DFT results

r2SCAN+rVV10 predicts that the band of the symmetric C-H stretch of CH2 bonded to C and N (mixed with the symmetric C-H stretch of CH3 bonded to N; the lower in wavenumber of 2 such; one mode per cell) at the reacting site after the step O-H* + Hf(NEtMe)4 → O-Hf(NEtMe)3* + HNEtMe on α-cristobalite SiO₂(101) with a single-silanol density of 4.9 nm⁻² (lateral cell size 1.6 nm²) (remark: not checked against measurements; the product may have lower forms) has an IR intensity per cell with the field normal to the surface of 16 km/mol.

rev-vdW-DF2 gives the band of the Hf-N stretch of N bonded to two C and Hf (mixed with the motion of the slab's own bonds; the lower in wavenumber of 2 such; one mode per cell) at the reacting site after the step N-H* + Hf(NEtMe)4 → N-Hf(NEtMe)3* + HNEtMe on Si(100)-2×1 saturated with one NH₂ and one H per dimer (NH₂ groups aligned on one side of the row) (lateral cell size 1.2 nm²) (remark: not checked against measurements; the product may have lower forms; less sure, as it couples to atoms that were held) an IR intensity per cell with the field normal to the surface of 0.1 km/mol.

r2SCAN+rVV10 predicts that the band of the bend of OH bonded to Ga (the higher in wavenumber of 2 such; one mode per cell) at the reacting site before the step O-H* + O-AlCl2* → (O)2AlCl* + HCl (earlier: AlCl3 monomer binds at O-H and loses Cl as HCl) on a-InGaZnO₄ with 6.9 surface OH sites per nm² (lateral cell size 1.2 nm²) (remark: not checked against measurements; one small patch, and a learned potential made the glass; other bonds also changed, which the equation doesn't show) has an IR intensity per cell with the field normal to the surface of 0.1 km/mol.